crystal, system, functional, remark, core-level Hf 4f7/2 binding-energy shift (relative to the substrate's own line) [eV]
"hydroxylated monoclinic HfO2(-111), with 2.3 terminal OH, 2.3 bridging OH and 2.3 H2O per nm²", "surface Hf atom (bonded to 6 O; 2.3 Å below the adsorbate-free surface's top heavy atom) beside intact adsorbed Hf(NMe2)4, coverage 0.76 per nm²", PBEsol ΔSCF on r2SCAN+rVV10 geometries, "its lab check passed, but had no case like this; at best metastable, as a reacted form is lower; a bond of the surface opens; less sure for a transition metal in a compound", 0.05